Calculated properties

Si, Hᵢ-V_Si, charge 0, spin 1/2, about Cs symmetry, nucleus: Si with 4 Si at 2.36 Å, 5.9 Å from the atom with the most spin, mean of 2 alike
functional: DD-PBE0 on HSE06 geometries
remark: the isotropic part lacks core polarization
isotropic ²⁹Si hyperfine coupling a: -12.2 MHz
axial ²⁹Si hyperfine coupling b (A∥ = a + 2b): -2.05 MHz